When Br2Cl4KRbZr (I-4, no. 82) is calculated with HSE06, the mixing energy relative to Rb2ZrCl4Br2 and K2ZrCl4Br2 in the I4/m structure is 0.845 meV per atom. When InSe4Sn3 (110) (P4/mmm, no. 123) (5.9 Å film) is calculated with LDA (remark: doubtful: it includes the strain energy of another functional's geometry), the γ_surf is 0.25 J/m2.